Simulation summary

tetragonal BiNbO4 (bismuth orthoniobate) (I4_1/amd, no. 141) / LAK / hole effective mass (harmonic mean over directions): 0.646 m0
NaPSe2 (R3m) / WC (remark: doubtful: the gap is so narrow that the bands may be inverted) / hole effective mass (harmonic mean over directions): 0.584 m0
LiAgB2O4 (I-4) / DFT-PBEsol (remark: doubtful) / hole effective mass (harmonic mean over directions): 2.198 m0
monoclinic Sr2OBrI (C2/m, no. 12) / r²SCAN+D4 (remark: doubtful) / hole effective mass (harmonic mean over directions): 3.527 m0
monoclinic Al2Au2STeSe2 (C2, no. 5) / MS0 / hole effective mass (harmonic mean over directions): 0.650 m0
triclinic SiGe3N4O2 (P1, no. 1) / DFT-PBEsol (remark: doubtful) / hole effective mass (harmonic mean over directions): 2.555 m0
cubic BTaO4 (F-43m, no. 216) / MS0 (remark: doubtful) / hole effective mass (harmonic mean over directions): 1.898 m0
tetragonal SnGaNaO4 (I-4, no. 82) / DFT-r2SCAN / hole effective mass (harmonic mean over directions): 1.280 m0
rhombohedral Cd7S2Se3Te2 (R3m, no. 160) / DFT-r2SCAN / hole effective mass (harmonic mean over directions): 0.275 m0
orthorhombic MgCd4Se4Te (Imm2, no. 44) / DFT (LDA) / hole effective mass (harmonic mean over directions): 0.182 m0
Zn2GeSiAs4 (I-4) / DFT-r2SCAN / hole effective mass (harmonic mean over directions): 0.163 m0
Al7AsSb6 (R3m) / MS1 / hole effective mass (harmonic mean over directions): 0.239 m0